Calculations on Zn4FeSe5 [Cm] with DFT-r2SCAN yield a gap slope with pressure of -11.2 meV/GPa, a calculated gap slope with log volume of 0.72 eV, a calculated least direct gap slope with log volume of 0.65 eV, a log moment slope with log volume of 0.15 and a hydrostatic bulk modulus of 64.1 GPa.

With r2SCAN+U, we obtain for MgNi2F6 [P-31m] a gap slope with pressure of 7.1 meV/GPa, a calculated gap slope with log volume of -0.76 eV, a calculated least direct gap slope with log volume of -0.77 eV, a log moment slope with log volume of 0.00 and a hydrostatic bulk modulus of 107 GPa.

With DFT-r2SCAN, we obtain for GaCr3HfSe8 [R3m] a gap slope with pressure of -1.2 meV/GPa, a calculated gap slope with log volume of 0.07 eV, a calculated least direct gap slope with log volume of 0.07 eV, a log moment slope with log volume of 0.41 and a hydrostatic bulk modulus of 56.2 GPa.

Calculations on C36H42Cr [C2] with r2SCAN+rVV10 yield a gap slope with pressure of 17.6 meV/GPa, a calculated gap slope with log volume of -0.18 eV, a calculated least direct gap slope with log volume of -0.30 eV and a hydrostatic bulk modulus of 10.1 GPa.